Calculated properties

* unpassivated (010) face of β-Ga2O3, ordered monolayer of the amine C4H11N (R-NH2 → RNH2*, R = butyl), 1.46 molecules per nm², 1 per cell: rev-vdW-DF2 (remark: this kind of calculation missed its lab check; such changes were mostly too negative) coating-induced vacuum level shift without band bending -1.18 eV
* α-quartz GeO2 (space group P3121), vacancy of Ge, net spin 1 μB at charge -3 and 0 μB at charge -4: DD-r²SCAN (remark: one charge is never the lowest (negative U); an unsure charge correction; such values missed their lab check) photon energy of vertical emission on electron capture at charge -3, if radiative 0.58 eV, E_abs for electron photoemission to the conduction band from q = -4 (vertical) 4.87 eV, photon energy of vertical emission on hole capture at charge -4, if radiative 2.95 eV, E_abs for hole photoemission to the valence band from q = -3 (vertical) 7.25 eV
* beta-silicon nitride, Ge–Mg complex (Ge_Si–Mg_Si), charge -1, spin 1/2, about Cs symmetry, nucleus: N with 1 Si at 1.73 Å, 1 Ge at 1.82 Å and 1 Mg at 2.00 Å, with the most spin: DD-PBE0 on HSE06 geometries (remark: the sign means little, as η is near 1) quadrupolar coupling constant C_Q for nitrogen-14 4.61 MHz
* ordered Hf0.5Zr0.5O2 (space group No. 7), F–Y complex (F_O–Y_Zr), polar orthorhombic phase, Hf and Zr in alternate (001) planes, charge +1, spin 1/2, on the O site with 1 Hf and 2 Zr at a mean 2.11 Å, about C1 symmetry, nucleus: Zr with 7 O at 1.99 to 2.27 Å, 3.11 Å from the atom with the most spin: r²SCAN on HSE06 geometries (remark: a lower, rearranged state exists; the isotropic part lacks core polarization; in a test radical the isotropic part was over 25% off the all-electron value) axial hyperfine parameter b of ⁹¹Zr (defined by A∥ = a + 2b) -0.41 MHz